Simulation summary

## Si-I, In_Si–Coᵢ pair, charge 0, spin 1, about C3v symmetry
r2SCAN on HSE06 geometries results
integrated spin density summed over all Co sites: 1.63 electrons
integrated spin density summed over all In sites: 0.07 electrons
integrated spin density summed over all Si sites: 0.30 electrons

## ZrO₂(1̄11) (monoclinic, fluorinated surface, 18.0 F/nm²), reaction Zr* + 4 F* + 3 Hdmae(g) → Zr vacancy + ZrF(dmae)3(g) + 3 HF(g) (dmae = 2-dimethylaminoethoxide) at a top Zr atom (originally bonded to 6 F; already out on the surface, 6.4 Å from its lattice site), in a rebuilt form of the surface, 1.33 nm² cell
RPBE//r2SCAN+rVV10 results
remark: r2SCAN+rVV10 missed its lab check on which materials etch; the surface has many rebuilt forms, and lower ones may exist; the surface is metastable, as it has a lower form
overall reaction energy, normalised to the number of atoms removed: 2.70 eV

## interstitial O near the interface of non-crystalline Al₂O₃ on β-Ga₂O₃(2̄01), 3.1 Å into the amorphous Al2O3 from interface 1, bonded to 2 Al + 1 O at charge +2, bonded to 3 Al at charge -2
HSE06 hybrid DFT results
remark: one site in one model; its depth differs with its charge
total spin moment in charge state +2: 0.00 Bohr magnetons
shortest interatomic distance from the O atom to a bonded neighbor, O, charge state +2: 1.428 Å
partial charge of the oxygen atom from intrinsic atomic orbitals, charge state +2: -0.41 e

## substitutional Sb on the Ti site in amorphous Ti₄₂Si₈N₅₀, mean over sites
r2SCAN meta-GGA results
remark: a learned potential made the glass
Q_B(Sb): 0.73 e
Bader atomic volume of Sb: 20.4 Å3
magnetic moment of Sb: 0 Bohr magnetons
nearest-neighbour distance from Sb: 2.13 Å

## 4H-SiC in P6₃mc, No. 186, S_C–Cᵢ pair, on the hexagonal site of C, net spin 0 μB at charge 0 and 1 μB at charge -1
HSE06 + one-dimensional multiphonon theory results
remark: it has rearranged away from the named sites; such values missed their lab check badly, and real capture can be far faster
direct multiphonon electron capture cross-section at 300 K, charge state 0: 3.4e-15 cm²
direct multiphonon electron capture cross-section at 150 K, charge state 0: 3.6e-15 cm²
direct multiphonon electron capture cross-section at 450 K, charge state 0: 3.6e-15 cm²
C_n (300 K, direct multiphonon capture, defect charge q = 0 before capture): 6.7e-08 cm³/s
apparent activation energy for thermally activated electron capture, from σ_n(T) near 300 K, capture at charge 0: 0.00 eV

## H₂O₂* dissociation to OOH* and H* on the Rh(111) surface at a Cp precoverage of 1.9 nm⁻², 1.57 nm² cell
RPBE//rev-vdW-DF2 results
remark: any barrier to entering the layer is left out; a reactant or product has no intact minimum; further bonds break past the saddle
apparent activation energy relative to the gas-phase reactant: 0.56 eV

## monolayer WSe2 on a polar monolayer of CuBiP2Se6, 2×2 on 1×1 cells, the polar layer strained to fit, the polar layer's dipole towards WSe2, which lies on its side with the Cu
optB86b-vdW results
remark: not checked against measurements
VBM relative to the vacuum level above: -5.274 eV
conduction band minimum relative to the top vacuum level: -4.301 eV

## scission of the Si–O bond in the borosilicate glass model cluster Si(OH)₃-OB(OH)₂ by aqueous H₂PO₄⁻, 3 further explicit waters, etchant at 1 mol/L, associative path
ωB97M-V/C-PCM//B3LYP-D4 results
remark: this method missed its lab check; the change with temperature is unreliable
log10(k_Eyring/s⁻¹) per bond at 80 °C with 1 mol/L etchant: 4.6
log10(k_Eyring/s⁻¹) per bond at 160 °C with 1 mol/L etchant: 4.1

## the gas-phase abstraction Ru(CH2CHCH2)2(cod) + H → Ru(cyclo[CH2CH2CHCHCH2CHCHCH])(CH2CHCH2)2 + H2, cod: 1,5-cyclooctadiene
ωB97M-V//ωB97X-D3(BJ) results
Eckart tunnelling factor κ at 100 °C for the highest TS: 3
Eckart tunnelling factor κ at 200 °C for the highest TS: 2
Eckart tunnelling factor κ at 300 °C for the highest TS: 1.6
Eckart tunnelling factor κ at 400 °C for the highest TS: 1.4

## interstitial O at the asymmetric 35.4° grain boundary (1 -4 1)/(-11 -4 5) (Σ27) in fcc Ir, site ranked 112 of 123 from the most stable by a learned potential, 1.06 solute atoms per nm²
DFT (PBEsol) results
remark: not checked against measurements
E_seg relative to the most stable site in bulk Ir (negative if bound): 0.34 eV

## SiH₃CH₃* → CH₃* + SiH₃* step on Si-terminated tetragonal-phase MoSi₂(112) at an O pre-coverage of 12.1 nm⁻², 1.24 nm² cell
optB88-vdW//rev-vdW-DF2 results
remark: the same calculation in rev-vdW-DF2 missed its lab check on clean surfaces' barriers; the layer has a lower arrangement that the search missed; the surface itself rearranges; may include a further rebuilding of the surface; only an estimate, as no saddle converged; it binds differently on the clean surface
transition-state energy relative to that on the clean surface, both referenced to the gas phase: -0.26 eV

## H₂ on the α-cristobalite SiO₂(101) facet with 4.9 F atoms per nm², coverage 0.61 per nm², intact
rev-vdW-DF2//r2SCAN+rVV10 results
remark: not checked against measurements
electronic adsorption energy ΔE_ads, exothermic negative: -0.07 eV

## Sc-substituted polar orthorhombic Hf₀.₅Zr₀.₅O₂ with Sc on 12.5% of cation sites and 3.12% of the O sites vacant to compensate it, clamped to the polar phase's (111) plane at +2% biaxial strain, in its own lowest orientation, one quasi-random Hf14Zr14Sc4O62 cell
r2SCAN+rVV10 results
remark: the best-oriented polar phase is strongly distorted
volume per cation site: 34.13 Å3
σ_∥ (mean in-plane stress, tensile positive): 5.7 GPa

## TaN in P6̄m2, No. 187, Br at a vacancy trap on the N sublattice
RPBE on rescaled r2SCAN geometries results
remark: not checked against measurements; the small cell strains the interstitial, raising its energy
base-10 logarithm of the number of vacancies per host atom needed to bind half of the bromine atoms at 100 °C: -105.0
base-10 logarithm of the number of vacancies per host atom needed to bind half of the bromine atoms at 400 °C: -58.0
base-10 logarithm of the number of vacancies per host atom needed to bind half of the bromine atoms at 800 °C: -36.2

## gas-phase ligand exchange between TiBr₄ and Ga(CH₃)₃ to form Ti(CH₃)Br₃ and Ga(CH₃)₂Br
transition-state theory with Eckart tunneling on ωB97M-V//ωB97X-D3(BJ) results
remark: not checked against measurements
log10 of the fraction of collisions leading to reaction at 100 °C (high-pressure limit): -7.9
log10 of the fraction of collisions leading to reaction at 200 °C (high-pressure limit): -7.5
log10 of the fraction of collisions leading to reaction at 300 °C (high-pressure limit): -7.3
log10 of the fraction of collisions leading to reaction at 400 °C (high-pressure limit): -7.0

## outward transport of carbon atoms at the Al₃Ta (110) facet terminated by aluminum, 1.4 C atoms/nm², from its most stable site 2.15 to 5 Å deep to that up to 2.15 Å deep
rev-vdW-DF2 + harmonic transition-state theory results
remark: not checked against measurements; a whole plane shifted sideways, so it may depend on the slab's size; a lower route may have been missed
log₁₀(k/s⁻¹) at 200 °C: -9.7
log₁₀(k/s⁻¹) at 300 °C: -5.7
log₁₀(k/s⁻¹) at 400 °C: -2.8

## TiN in Fm3̄m, No. 225, vacancy-assisted Ir migration, on Ti's site, paired with a vacancy of Ti, rich limits set by the pure elements or spontaneous vacancies, ignoring other compounds
RPBE on r2SCAN geometries results
remark: the same calculation in r2SCAN missed its lab check; diffusion in real samples may be far faster
diffusion activation energy at the equilibrium vacancy concentration under Ti-rich conditions: 4.81 eV
diffusion activation energy at the equilibrium vacancy concentration under N-rich conditions: 3.05 eV

## SnZn₂O₄ in P4₁22, No. 91, point defect B_O, on the 8d site with 2 Zn + 2 Sn neighbours at a mean 2.11 Å, with the pure elements as reservoirs
rev-vdW-DF2 with HSE06 band edges results
remark: a lower state may be missing; not checked against measurements
defect formation energy at mid-gap: 1.29 eV
thermodynamically stable charge state at E_F = E_VBM + E_g/2: 3 e

## clean Mo(110) surface, gain peak (mostly the C-O stretch of CO bonded to W; the higher in wavenumber of 2 such) in the infrared difference spectrum (after less before, reacting groups only, field normal to the surface, 20 cm-1 line width) of the step W(CO)6 → W(CO)5* + CO*, 1.1 nm² cell
r2SCAN+rVV10 results
remark: not checked against measurements; the product may have lower forms
IR intensity gained per cell (single-line equivalent at equal height): 680 km/mol

## monoclinic ZrO₂, Ge_Zr–Ge_Zr pair, charge -1, spin 1/2, about C1 symmetry, nucleus: Zr with 7 O at 2.05 to 2.27 Å, 3.64 Å from the atom with the most spin
PBEsol on HSE06 geometries results
remark: this charge is never the stable one
e²qQ/h (⁹¹Zr): -19.8 MHz
site spin magnetisation (Voronoi-cell integration): 0.012 electrons

## a-In–Ga–Zn–O with cation ratio In:Ga:Zn = 4:1:1, In atom (with a share of the trapped electrons; neighbours O at 2.06, 2.20, 2.25 and 2.38 Å; nearest metal In at 2.92 Å; 1.62 Å from the defect) at an O vacancy with one H 4.1 Å away (charge -1; as H on metal; the missing O was bonded to 3 In and 1 Ga; the metals nearest to the vacant site are In at 1.6 Å, In at 1.7 Å, In at 2.5 Å, In at 3.3 Å and In at 3.4 Å)
r2SCAN ΔSCF results
remark: not checked against measurements; a learned potential made the glass; it may ionize in a larger cell; metals trap two of the electrons, and in HSE06 such forms are almost never as stable as charge +1; without the cell's charged background, about 0.2 eV higher per unit of positive charge
In 3d binding energy relative to the average for indium in the defect-free film: -0.79 eV

## interfacial O-vacancy–NH complex at the a-HfO₂/1L-WS₂ interface, 1.1 Å into the amorphous HfO2 from interface 1
r2SCAN+rVV10 results
remark: one site in one model; shallow levels aren't counted; the passivant doesn't stay bonded at the defect
q_stable at E_F = E_V(monolayer WS₂): 2 e
lowest-energy charge state when the Fermi level is at the conduction band edge of the WS₂ monolayer: 0.00 e

## elementary step CHCHCCHCCHCH* → CHCHCCHC* + C₂H₂* over Al/Cu-terminated η2-CuAl(001) with lattice axes ordered b < c < a
r2SCAN+rVV10//rev-vdW-DF2 results
remark: the same calculation in rev-vdW-DF2 missed its lab check
activation energy (E_a) relative to the adsorbed reactant state: 2.05 eV

## NbC in Fm3̄m, No. 225, vacancy-assisted vanadium migration, on Nb's site, paired with a vacancy of Nb, rich limits set by the pure elements or spontaneous vacancies, ignoring other compounds
optB86b-vdW on r2SCAN geometries results
remark: the same calculation in r2SCAN missed its lab check; diffusion in real samples may be far faster
diffusion activation energy at the equilibrium vacancy concentration under Nb-rich conditions: 8.11 eV
diffusion activation energy at the equilibrium vacancy concentration under C-rich conditions: 7.98 eV

## a-In–Ga–Zn–O with cation ratio In:Ga:Zn = 1:4:1, O atom (bonded to 1 Ga and 2 Zn; 3.16 Å from the defect) at an O vacancy holding two H (charge 0; as two H on metals; the missing O was bonded to 3 Ga and 1 Zn; nearest metals Ga at 1.7 Å, Ga at 2.0 Å, Ga at 2.4 Å, Zn at 2.7 Å and Ga at 3.5 Å)
r2SCAN meta-GGA results
remark: not checked against measurements; a learned potential made the glass; with the core hole its sign may differ
O 1s XPS binding energy shift (initial-state approximation) referenced to the mean of all O sites in the defect-free film: -0.83 eV
initial-state O 1s core-level shift (CLS) from the same atom's binding energy in the pristine structure: 0.01 eV

## P vacancy (V_P) near the heterojunction of pseudomorphic In₀.₅Ga₀.₅As with InP(001), 2.3 Å into the InP from interface 1, at a site bonded to 4 In
r2SCAN meta-GGA results
remark: one site in one model; one charge is only metastable; the same calculation in HSE06 missed its lab check
(+3/+2) charge transition level above the VBM of In₀.₅Ga₀.₅As: -0.28 eV
(+3/+1) charge transition level above the VBM of In₀.₅Ga₀.₅As: -0.49 eV
(+2/+1) charge transition level above the VBM of In₀.₅Ga₀.₅As: -0.70 eV
(+1/0) charge transition level above the VBM of In₀.₅Ga₀.₅As: 0.39 eV
(+1/-1) charge transition level above the VBM of In₀.₅Ga₀.₅As: 0.34 eV
(0/-1) charge transition level above the VBM of In₀.₅Ga₀.₅As: 0.28 eV

## gaseous CoCp(CO)(py), name: carbonyl(cyclopentadienyl)(pyridine)cobalt
binary-encounter-Bethe (BEB) theory on Hartree-Fock orbitals with an ωB97M-V threshold results
remark: not checked against measurements; a ground state's spin is unsure
peak value of the total electron ionisation cross-section Q_ion: 27.8 Å²
electron energy at the ionization cross section maximum: 81 eV

## bare Ta(110) surface, ordered monolayer of the carboxylic acid C12H25NO2 (R-COOH → RCOO* + ½ H2, R = 11-aminoundecyl)
BEEF-vdW on rev-vdW-DF2 geometries results
remark: not checked against measurements; a small difference, which magnifies errors; at one density or more, a carboxylate has bent over, and binds through its carbon too
incremental reaction energy per added molecule (3.72 → 4.35 nm⁻², negative if exothermic): -3.0 eV
incremental reaction energy per added molecule (4.35 → 5.21 nm⁻², negative if exothermic): -2.7 eV

## In ad-cluster of 3 atoms on Pt(111), lowest form found, unreacted with the surface
DFT (PBEsol) results
remark: the same calculation in r2SCAN+rVV10 missed its lab check
average adatom–adatom binding energy per atom of the cluster, isolated-adatom reference (positive = attractive): -0.08 eV
dissociation energy for loss of one atom as an isolated adatom: -0.13 eV
energy released per atom on forming the adsorbed cluster from free gas-phase atoms (positive if exothermic): 3.97 eV

## zinc-blende GaAs in F-43m, B on Ga's site next to Ga on As's site, charge -1, spin 1/2, about Cs symmetry, nucleus: Ga with 1 B at 2.12 Å and 3 Ga at 2.43 to 2.54 Å, part of the defect and with the most spin
DD-PBE0 on HSE06 geometries results
remark: the isotropic part lacks core polarization
gallium-69 contact hyperfine constant: -18.6 MHz
axial hyperfine coupling constant b of ⁶⁹Ga (with A∥ = a + 2b): 62.6 MHz

## the transition state of the gas-phase protolysis Ru(acac)2(CO)2 + HI → Ru(acac)I(CO)2 + Hacac, singlet path; Hacac: acetylacetone (enol), acac: acetylacetonate
ωB97X-V results
distance between the Ru and O atoms of the bond being broken: 2.16 Å
Mayer bond order of the scissile ruthenium–oxygen bond: 0.41
distance between the H and I atoms of the bond being broken: 2.27 Å
Mayer bond order of the scissile hydrogen–iodine bond: 0.24
length of the developing ruthenium–iodine bond: 3.46 Å
Mayer bond order of the developing ruthenium–iodine bond: 0.31

## ZrSiO4 in I41/amd, C on Si's site, in the growth that favours it most, with chemical potentials relative to the elements of -1.89 eV for C and -7.11 eV for Si
r2SCAN with HSE06 band edges + a polaron self-interaction correction results
remark: not checked against measurements
charge-state +1 formation energy (E_F at the VB maximum): -0.20 eV